Calculated properties

Compound & System & Functional & Remark & Initial-state In 1s binding-energy shift (relative to its element's mean in the defect-free film) [eV] & Initial-state In 1s binding-energy shift (relative to the same atom without the defect) [eV] \\
\hline
non-crystalline In–Ga–Zn oxide with [In]:[Ga]:[Zn] = 10:1:1 & In atom (bonded to 5 O and 1 H; to 5 O without the defect; 1.95 Å from the defect) at an O vacancy holding two H (charge 0; as two H on metals; the missing O was bonded to 3 In and 1 Zn; nearest metals In at 2.1 Å, In at 2.2 Å, Zn at 2.3 Å, In at 3.1 Å and In at 3.2 Å) & r2SCAN & not checked against measurements; a learned potential made the glass; with the core hole its sign may differ & 0.22 & 0.40 \\
low-density a-InGaZnO$_{4}$ model with ρ = 5.24 g·cm⁻³ & In atom (bonded to 6 O; 2.88 Å from the defect) at interstitial H (charge -1; as a hydroxyl; nearest metals Ga at 2.4 Å, Zn at 2.8 Å, In at 2.9 Å, Ga at 3.0 Å and Ga at 3.2 Å) & r2SCAN & not checked against measurements; a learned potential made the glass; it may ionize in a larger cell; metals trap two of the electrons, and in HSE06 such forms are almost never as stable as charge +1; includes a lasting rearrangement of the glass; without the cell's charged background, about 0.2 eV higher per unit of positive charge; with the core hole its sign may differ & -0.25 & -0.03 \\
amorphous In-Ga-Zn oxide (In:Ga:Zn = 2:1:2) & In atom (bonded to 5 O; to 4 O without the defect; 2.84 Å from the defect) at interstitial H (charge -1; as a hydroxyl; nearest metals Zn at 2.6 Å, In at 2.7 Å, In at 2.7 Å, In at 2.8 Å and Zn at 3.0 Å) & r2SCAN & not checked against measurements; a learned potential made the glass; metals trap two of the electrons, and in HSE06 such forms are almost never as stable as charge +1; includes a lasting rearrangement of the glass; without the cell's charged background, about 0.2 eV higher per unit of positive charge; with the core hole its sign may differ & -0.35 & -0.50 \\
amorphous In-Ga-Zn oxide (In:Ga:Zn = 3:1:2) & In atom (bonded to 5 O; 3.96 Å from the defect) at interstitial H (charge -1; as H on metal; nearest metals Zn at 1.6 Å, Zn at 1.7 Å, Ga at 3.1 Å, In at 3.3 Å and In at 3.3 Å) & r2SCAN & not checked against measurements; a learned potential made the glass; usually not the lowest form at this charge; without the cell's charged background, about 0.2 eV higher per unit of positive charge; with the core hole its sign may differ & 0.22 & 0.07 \\
amorphous indium-gallium oxide (1:2 In:Ga) & In atom (with a share of the trapped electrons; neighbours O at 2.02, 2.08 and 2.51 Å; nearest metal In at 2.72 Å; 2.62 Å from the defect) at an O vacancy holding one H (charge -1; as H on metal; the missing O was bonded to 2 In and 2 Ga; nearest metals Ga at 1.9 Å, Ga at 2.4 Å, In at 2.5 Å, In at 2.6 Å and In at 2.7 Å) & r2SCAN & not checked against measurements; a learned potential made the glass; metals trap two of the electrons, and in HSE06 such forms are almost never as stable as charge +1; without the cell's charged background, about 0.2 eV higher per unit of positive charge; with the core hole its sign may differ & 0.28 & 0.34 \\
non-crystalline In–Ga–Zn oxide with [In]:[Ga]:[Zn] = 3:1:1 & In atom (bonded to 6 O; to 5 O without the defect; 2.63 Å from the defect) at interstitial H (charge -1; as a hydroxyl; nearest metals Zn at 2.3 Å, Zn at 2.4 Å, Ga at 2.5 Å, Ga at 2.6 Å and In at 2.6 Å) & r2SCAN & not checked against measurements; a learned potential made the glass; it may ionize in a larger cell; metals trap two of the electrons, and in HSE06 such forms are almost never as stable as charge +1; without the cell's charged background, about 0.2 eV higher per unit of positive charge; with the core hole its sign may differ & 0.20 & -0.18 \\
In$_{2}$O$_{3}$ with an amorphous structure & In atom (neighbours O at 2.13, 2.24, 2.24, 2.24 and 2.36 Å; H at 1.78 Å; nearest metal In at 3.16 Å; 1.78 Å from the defect) at an O vacancy holding two H (charge 0; as two H on metals; the missing O was bonded to 4 In; nearest metals In at 1.8 Å, In at 2.4 Å, In at 2.5 Å, In at 3.1 Å and In at 3.7 Å) & r2SCAN & not checked against measurements; a learned potential made the glass; with the core hole its sign may differ & -0.12 & -0.14 \\
amorphous indium-gallium oxide (3:1 In:Ga) & In atom (neighbours O at 2.00, 2.01, 2.13, 2.14 and 2.55 Å; nearest metal Ga at 3.24 Å; 3.0 Å from the defect) at an O vacancy (charge +2; the missing O was bonded to 4 In; nearest metals In at 2.3 Å, In at 2.3 Å, In at 2.5 Å, In at 3.0 Å and In at 3.2 Å) & r2SCAN & not checked against measurements; a learned potential made the glass; includes a lasting rearrangement of the glass; without the cell's charged background, about 0.2 eV higher per unit of positive charge; with the core hole its sign may differ & 0.38 & 0.64 \\
non-crystalline In–Ga–Zn oxide with [In]:[Ga]:[Zn] = 5:1:3 & In atom (neighbours O at 2.10, 2.10, 2.13, 2.22 and 2.23 Å; H at 2.02 Å; nearest metal Zn at 3.26 Å; 2.02 Å from the defect) at interstitial H (charge -1; as H on metal; nearest metals In at 2.0 Å, In at 2.0 Å, Zn at 2.4 Å, Zn at 2.8 Å and In at 3.6 Å) & r2SCAN & not checked against measurements; a learned potential made the glass; usually not the lowest form at this charge; without the cell's charged background, about 0.2 eV higher per unit of positive charge; with the core hole its sign may differ & -0.29 & 0.12 \\
non-crystalline In–Ga–Zn oxide with [In]:[Ga]:[Zn] = 3:2:1 & In atom (bonded to 5 O; to 6 O without the defect; 3.33 Å from the defect) at interstitial H (charge -1; as a hydroxyl; nearest metals Zn at 2.5 Å, Ga at 2.5 Å, In at 2.7 Å, In at 2.8 Å and Ga at 3.0 Å) & r2SCAN & not checked against measurements; a learned potential made the glass; metals trap two of the electrons, and in HSE06 such forms are almost never as stable as charge +1; without the cell's charged background, about 0.2 eV higher per unit of positive charge; with the core hole its sign may differ & 0.03 & 0.47 \\
amorphous In-Ga-Zn oxide (In:Ga:Zn = 2:1:1) & In atom (bonded to 5 O and 1 H; to 5 O without the defect; 2.08 Å from the defect) at interstitial H (charge -1; as H on metal; nearest metals Ga at 1.8 Å, In at 2.1 Å, Zn at 2.6 Å, Zn at 2.7 Å and In at 3.0 Å) & r2SCAN & not checked against measurements; a learned potential made the glass; usually not the lowest form at this charge; without the cell's charged background, about 0.2 eV higher per unit of positive charge; with the core hole its sign may differ & -0.12 & -0.22 \\
amorphous In-Zn oxide (In:Zn = 5:1) & In atom (neighbours O at 2.07, 2.10, 2.11, 2.23 and 2.36 Å; nearest metal In at 3.10 Å; 1.95 Å from the defect) at an O vacancy (charge +2; the missing O was bonded to 2 In and 1 Zn; nearest metals In at 1.9 Å, Zn at 2.0 Å, In at 2.2 Å, In at 3.0 Å and In at 3.2 Å) & r2SCAN & not checked against measurements; a learned potential made the glass; the structure isn't a minimum in HSE06; without the cell's charged background, about 0.2 eV higher per unit of positive charge; with the core hole its sign may differ & 0.32 & 0.55 \\